DFT results

compound & symmetry & case & method & remark & result \\
\hline
calcium magnesium arsenide (CaMg$_2$As$_2$) & P-3m1 & cell parameters taken from CaMg$_2$Sb$_2$ & GLLB-SC & - & hole mass (harmonic mean over directions) 0.322 m_e \\
yttrium gallium nitride (YGaN$_2$) & P-4m2 & ε$_{biax}$ = -3% in the (001) plane & PBEsol & - & hole mass (harmonic mean over directions) 1.305 m_e; shear modulus (Hill average) 20.51 GPa; Young's modulus (Hill average) 58.87 GPa; elastic constant C11 255.9 GPa; elastic constant C12 62.30 GPa \\
lithium beryllium antimonide (LiBeSb) & P4/nmm & - & LDA & - & hole mass (harmonic mean over directions) 0.223 m_e; shear modulus (Hill average) 24.53 GPa; Young's modulus (Hill average) 62.33 GPa; elastic constant C11 130.1 GPa; elastic constant C12 7.23 GPa \\
KO$_3$Br & R3m & - & r2SCAN & - & hole mass (harmonic mean over directions) 1.458 m_e \\
rock-salt CaS & Fm-3m & at 4 GPa & PW91 & - & hole mass (harmonic mean over directions) 0.470 m_e \\
sodium yttrium selenide (NaYSe$_2$) & R-3m & - & PBEsol & - & hole mass (harmonic mean over directions) 0.413 m_e; shear modulus (Hill average) 26.63 GPa; Young's modulus (Hill average) 65.83 GPa; elastic constant C11 92.10 GPa; elastic constant C12 24.36 GPa \\
BaCO$_3$ (barium carbonate) & R3m & [0001] axis strained uniaxially by +1.5% & PBEsol & doubtful & hole mass (harmonic mean over directions) 2.448 m_e \\
antifluorite rubidium selenide & Fm-3m & ε$_{biax}$ = +1.2% in the (001) plane & PBE & doubtful & hole mass (harmonic mean over directions) 2.604 m_e \\